{"compound": "silicon solute at the Σ11[1-10](332) symmetrical tilt grain boundary in face-centered cubic aluminum", "system": "1.12 nm² per solute atom", "method": "RPBE", "remark": "the same calculation in r2SCAN missed its lab check", "minimum segregation energy over all sites, relative to a substitutional site in bulk Al (negative if bound) [eV]": -0.24}